Simulation summary

With HSE06, we obtain for Ba2MgN6Si6O6 (R-3) a heat of formation of -1.91 eV/atom.

With DD-PBE0, we obtain for rhombohedral Cu3NbS3Se (R3m) a computed band gap of 2.66 eV.

With r2SCAN, we obtain for cubic perovskite BaNbO3 (Pm-3m) (+1% equibiaxial strain in (111)) a near-Fermi-level density of states (DOS, window half-width ≈ 0.2 eV) of 0.257 states/eV per atom, a total energy per atom referenced to zero strain of 2.384 meV atom⁻¹ and an average in-plane stress (tensile positive) of 3.054 GPa.

Calculations on rhombohedral HgIn4As4Se (R3m) (under +0.75% shear between [0001] and [1-100]) with r2SCAN yield a computed band gap of 0.00 eV.

With PET-MAD-S 1.6 (machine-learned potential), we obtain for rhombohedral In2Ga3P4Sb (R3m) (uniaxial strain ∥ [11-20]: -3%) a total energy per atom referenced to zero strain of 6.565 meV atom⁻¹ and a stress along the uniaxial loading direction (positive for tension) of -2.898 GPa.

With LDA, we obtain for trigonal Pd4In3Sn2Sb (P3m1) (remark: doubtful: it includes the strain energy of another functional's geometry) a heat of formation of -0.39 eV/atom.

With HSE06, we obtain for tetragonal TaRh2Al (P4/mmm) a near-Fermi-level density of states (DOS, window half-width ≈ 0.2 eV) of 0.369 states/eV per atom, a ⟨v_F⟩ of 7.909 10⁵ m/s, a modulus of rigidity (Hill average) of 119.0 GPa, a polycrystalline Young's modulus (Hill) of 307.1 GPa, an elastic constant C11 of 415.8 GPa and an elastic constant C12 of 144.6 GPa.

Calculations on orthorhombic MnSn6 (Cmcm) (external pressure of 2 GPa) with r2SCAN yield a near-Fermi-level density of states (DOS, window half-width ≈ 0.4 eV) of 0.520 states/eV per atom, a near-E_F spin polarization of -6.36 % and a maximum site-projected spin moment of 3.811 Bohr magnetons.

Calculations on Sc2Ag2Cu2MgIn (P-4m2) with r2SCAN yield a near-Fermi-level density of states (DOS, window half-width ≈ 0.2 eV) of 0.514 states/eV per atom, a modulus of rigidity (Hill average) of 37.40 GPa, a polycrystalline Young's modulus (Hill) of 98.78 GPa, an elastic constant C11 of 155.4 GPa, an elastic constant C12 of 41.81 GPa and an elastic constant C13 of 79.26 GPa.

With PBEsol, we obtain for hexagonal Ca3PdGa3Sn2 (P-62m) a volume of 22.2 Å³/atom.

With optPBE-vdW, we obtain for cubic MoCr4Ga (F-43m) a near-Fermi-level density of states (DOS, window half-width ≈ 0.2 eV) of 0.681 states/eV per atom.

With PBEsol, we obtain for NbW2Co4 (I4mm) (on the lattice of NbW2Mo4) a near-Fermi-level density of states (DOS, window half-width ≈ 0.2 eV) of 1.250 states/eV per atom, a near-E_F spin polarization of -15.73 % and a maximum site-projected spin moment of 1.668 Bohr magnetons.

With PBEsol, we obtain for akimotoite (MgSiO3) (R-3) (-3% biaxial strain in the (11-20) plane) a median ħω of optical transitions of 13.26 eV, a total energy per atom referenced to zero strain of 22.57 meV atom⁻¹ and an average in-plane stress (tensile positive) of -13.89 GPa.

Calculations on L10 TiRh with HSE06 yield a bulk elastic modulus of 215 GPa.

With rVV10, we obtain for monoclinic NbMoSe4 (Pm) a volume of 21.9 Å³/atom.

Calculations on trigonal CaMg5As4 (P-3m1) (+2% biaxial (0001) strain at constant perpendicular cell length) with r2SCAN yield a CBM effective mass of 0.38 m₀.

Calculations on triclinic sodium manganese(III) oxide (NaMnO2) (P-1) with PBEsol yield a bulk elastic modulus of 96 GPa.

With HSE06, we obtain for tetragonal TiNbN (P4/nmm) a heat of formation of -1.21 eV/atom.

Calculations on hexagonal WMo2Se4Te2 (P-6m2) with SCAN+rVV10 yield a volume of 22.8 Å³/atom.

Calculations on K2LaNb5O15 (P4/mbm) (-1.2% biaxial strain in the (001) plane) with DD-PBE0 yield a computed band gap of 3.49 eV.

With PBEsol, we obtain for rhombohedral W2CoPtSi2 (R-3m) a heat of formation of 0.25 eV/atom.

With HSE06, we obtain for Ag4Hg2Sn2SOTe6 (Cm) a computed band gap of 0.64 eV.

With HSE06, we obtain for monoclinic In8P3Sb5 (Cm) (ordered Cm structure with 42% unlike-atom pairs) (remark: doubtful: it includes the strain energy of another functional's geometry) an energy difference ΔE with respect to the Cm arrangement having 54% dissimilar-atom pairs of 4.604 meV atom⁻¹.

With BLYP, we obtain for Ga3In2 (R-3m) a near-Fermi-level density of states (DOS, window half-width ≈ 0.2 eV) of 0.390 states/eV per atom.